* a-InGaZnO$_{4}$ (cooling rate 270 K/ps), 13 non-hydroxyl O atoms (those within 4 Å of the defect) at interstitial H (charge +1; as a hydroxyl; nearest metals Zn at 2.4 Å, Zn at 2.6 Å, In at 2.7 Å, Ga at 3.0 Å and In at 3.0 Å): r²SCAN (remark: not checked against measurements; a learned potential made the glass; includes a lasting rearrangement of the glass; without the cell's charged background, about 0.2 eV higher per unit of positive charge) mean initial-state O 1s binding-energy shift (relative to the same atoms without the defect) 0.03 eV